Simulation summary

Q: What does optB88-vdW//rev-vdW-DF2 give for the rhodium (211) surface with adsorbed SiF (slab area 1.07 × 10⁻¹⁴ cm² per cell) (remark: the surface itself rearranges; at best metastable in rev-vdW-DF2; a forced packing, past saturation)?
A: The E<sub>f</sub>/adsorbate (mean) at 13.1 per nm², gas references HF, SiH<sub>4</sub> and H<sub>2</sub> is -2.55 eV.

Q: What does rev-vdW-DF2 give for the dissociation of adsorbed SiHF into adsorbed SiH and F on Mo(110) (remark: this method missed its lab check)?
A: The transition-state energy relative to the adsorbed reactant is 0.92 eV.